Calculated properties

gaseous RuClBr3, name: tribromochlororuthenium by G0W0@ωB97X-D3(BJ)//ωB97X-D3(BJ) (remark: not checked against measurements) => vertical ionization energy from occupied level 1 (counted from the HOMO, degenerate levels as one) 9.4 eV, vertical ionization energy from occupied level 2 (counted from the HOMO, degenerate levels as one) 10.8 eV, vertical ionization energy from occupied level 3 (counted from the HOMO, degenerate levels as one) 11.1 eV, vertical ionization energy from occupied level 4 (counted from the HOMO, degenerate levels as one) 12.0 eV, vertical ionization energy from occupied level 5 (counted from the HOMO, degenerate levels as one) 12.2 eV, vertical ionization energy from occupied level 6 (counted from the HOMO, degenerate levels as one) 13.0 eV
gaseous Mg(OMe), name: methoxomagnesium by G0W0@ωB97X-D3(BJ)//ωB97X-D3(BJ) (remark: not checked against measurements) => vertical ionization energy from occupied level 1 (counted from the HOMO, degenerate levels as one) 7.6 eV, vertical ionization energy from occupied level 2 (counted from the HOMO, degenerate levels as one) 9.5 eV, vertical ionization energy from occupied level 3 (counted from the HOMO, degenerate levels as one) 14.6 eV, vertical ionization energy from occupied level 4 (counted from the HOMO, degenerate levels as one) 14.6 eV, vertical ionization energy from occupied level 5 (counted from the HOMO, degenerate levels as one) 21.2 eV, vertical ionization energy from occupied level 6 (counted from the HOMO, degenerate levels as one) 29.1 eV
gaseous InCl(OH)2, name: chlorodihydroxoindium by G0W0@ωB97X-D3(BJ)//ωB97X-D3(BJ) => vertical ionization energy from occupied level 1 (counted from the HOMO, degenerate levels as one) 11.7 eV
gaseous FeI(CO), name: carbonyliodoiron by G0W0@ωB97X-D3(BJ)//ωB97X-D3(BJ) (remark: not checked against measurements) => vertical ionization energy from occupied level 1 (counted from the HOMO, degenerate levels as one) 8.4 eV, vertical ionization energy from occupied level 2 (counted from the HOMO, degenerate levels as one) 9.0 eV, vertical ionization energy from occupied level 3 (counted from the HOMO, degenerate levels as one) 9.5 eV, vertical ionization energy from occupied level 4 (counted from the HOMO, degenerate levels as one) 10.1 eV, vertical ionization energy from occupied level 5 (counted from the HOMO, degenerate levels as one) 10.3 eV, vertical ionization energy from occupied level 6 (counted from the HOMO, degenerate levels as one) 11.0 eV